## tetragonal GaIn5Sr in P4/mmm
r²SCAN results
number of electrons in occupied 4p states per Ga atom: 2.2
occupied Ga 4p band centre relative to E_F: -3.98 eV

## Sr12Ag5In in Immm
r²SCAN results
number of electrons in occupied 4d states per Ag atom: 9.9
occupied Ag 4d band centre relative to E_F: -4.99 eV
number of electrons in occupied 5s states per In atom: 1.7
occupied In 5s band centre relative to E_F: -4.83 eV
number of electrons in occupied 5p states per In atom: 3.8
occupied In 5p band centre relative to E_F: -0.81 eV

## cubic GaBeFeV in F-43m
r²SCAN results
number of electrons in occupied 4p states per Ga atom: 2.4
occupied Ga 4p band centre relative to E_F: -4.33 eV

## Ba2PuO5(OH) in P1
r2SCAN+U results
number of electrons in occupied 5p states per Ba atom: 5.9
Ba 5p-band center vs. VBM (occupied states): -10.77 eV
number of electrons in occupied 6d states per Pu atom: 1.8
Pu 6d-band center vs. VBM (occupied states): -3.32 eV
number of electrons in occupied 5f states per Pu atom: 4.8
Pu 5f-band center vs. VBM (occupied states): -1.89 eV

## orthorhombic GdK3P2 in Ibam
r2SCAN+rVV10 results
number of electrons in occupied 3p states per K atom: 6.0
K 3p-band center vs. VBM (occupied states): -14.56 eV
number of electrons in occupied 5d states per Gd atom: 2.1
number of electrons in occupied 4f states per Gd atom: 7.1
Gd 4f-band center vs. VBM (occupied states): -4.35 eV
number of electrons in occupied 3p states per P atom: 4.4

## Hf3Nb2Ge3 in P63/mcm
r²SCAN results
number of electrons in occupied 5d states per Hf atom: 3.1
occupied Hf 5d band centre relative to E_F: -2.45 eV
number of electrons in occupied 4d states per Nb atom: 4.3
occupied Nb 4d band centre relative to E_F: -2.50 eV
number of electrons in occupied 4s states per Ge atom: 1.2
occupied Ge 4s band centre relative to E_F: -9.64 eV

## tetragonal FeMn4V3 in P4/mmm
r²SCAN results
number of electrons in occupied 3d states per V atom: 3.9
occupied V 3d band centre relative to E_F: -1.88 eV
number of electrons in occupied 3d states per Mn atom: 5.8
occupied Mn 3d band centre relative to E_F: -2.24 eV
number of electrons in occupied 3d states per Fe atom: 6.7
occupied Fe 3d band centre relative to E_F: -2.61 eV

## monoclinic HfCrLiSe4 in P2/m
r²SCAN results
number of electrons in occupied 3d states per Cr atom: 4.7
Cr 3d-band center vs. VBM (occupied states): -2.22 eV
number of electrons in occupied 5d states per Hf atom: 2.6
number of electrons in occupied 4p states per Se atom: 4.7
Se 4p-band center vs. VBM (occupied states): -2.73 eV

## Li2GdYF8 in I-4
r²SCAN results
number of electrons in occupied 2p states per F atom: 5.6
F 2p-band center vs. VBM (occupied states): -1.52 eV

## LaTiAs in P4/nmm
r²SCAN results
number of electrons in occupied 4s states per As atom: 1.5
occupied As 4s band centre relative to E_F: -11.18 eV
number of electrons in occupied 4p states per As atom: 3.8
occupied As 4p band centre relative to E_F: -3.35 eV

## rhombohedral Pt2Pd7Sr3 in R-3m
r²SCAN results
number of electrons in occupied 4d states per Pd atom: 9.4
occupied Pd 4d band centre relative to E_F: -2.63 eV
number of electrons in occupied 5d states per Pt atom: 9.2
occupied Pt 5d band centre relative to E_F: -2.51 eV

## Y4RuGa in C2/c
r²SCAN results
number of electrons in occupied 4p states per Ga atom: 2.6
occupied Ga 4p band centre relative to E_F: -1.48 eV

## triclinic C7H3NF2 in P-1
r2SCAN+rVV10 results
number of electrons in occupied 2p states per F atom: 5.3
F 2p-band center vs. VBM (occupied states): -5.67 eV

## tetragonal ordered In0.8Ga0.2Br in I4/m
r2SCAN+rVV10 results
number of electrons in occupied 5s states per In atom: 1.9
In 5s-band center vs. VBM (occupied states): -3.11 eV
number of electrons in occupied 5p states per In atom: 0.9
number of electrons in occupied 4s states per Ga atom: 1.9
Ga 4s-band center vs. VBM (occupied states): -3.61 eV
number of electrons in occupied 4p states per Ga atom: 1.0

## rhombohedral MgSe2 in R-3m
r²SCAN results
number of electrons in occupied 4p states per Se atom: 4.7
Se 4p-band center vs. VBM (occupied states): -2.90 eV

## MoCrAs2 in Imm2
r²SCAN results
number of electrons in occupied 4d states per Mo atom: 5.4
occupied Mo 4d band centre relative to E_F: -2.76 eV
number of electrons in occupied 3d states per Cr atom: 5.1
occupied Cr 3d band centre relative to E_F: -2.22 eV
number of electrons in occupied 4s states per As atom: 1.5
occupied As 4s band centre relative to E_F: -11.93 eV